Calculated properties

crystal, space group, method, mean Co Bader volume [Å^3], mean Pd Bader volume [Å^3], mean Se Bader volume [Å^3]
monoclinic CoPdSe₄, P2₁/c, r2SCAN meta-GGA, 11.6, 16.6, 21.1